Computed values

rhombohedral Zr2GaN (space group R3m) | PBEsol | Debye temperature from elastic constants: 486.4 K
Mo4Pt3Ir (space group Cmm2) | PBEsol | Debye temperature from elastic constants: 445.2 K
monoclinic Ga2Al3Sb5 (space group C2) | PET-OMAD-S (machine-learned potential) | Debye temperature from elastic constants: 262.1 K
tetragonal MnFe7N2 (space group I4/mmm) | MACE-MPA-0 (machine-learned potential) | Debye temperature from elastic constants: 545.3 K
In3P2Sb (space group Imm2) | PBEsol | Debye temperature from elastic constants: 251.1 K
SrAl2P2 (space group P63/mmc) | r²SCAN | Debye temperature from elastic constants: 474.1 K
tetragonal Ba4Mg4Cu3Ag (space group I4mm) | PET-MAD-S 1.6 (machine-learned potential) | Debye temperature from elastic constants: 183.7 K
NaAgPbSnCl6 (space group R3) | PET-OMat-S (machine-learned potential) | Debye temperature from elastic constants: 113.6 K
orthorhombic Cs2InSb (space group Amm2) | PBEsol | Debye temperature from elastic constants: 96.12 K
tetragonal Mg2CuAlSe4 (space group I-42m) | PBEsol | Debye temperature from elastic constants: 258.2 K
monoclinic Rb2CaCd2O4 (space group C2/m) | PBEsol | Debye temperature from elastic constants: 288.7 K
tetragonal MgCuP (space group P4/nmm) | PBEsol | Debye temperature from elastic constants: 449.9 K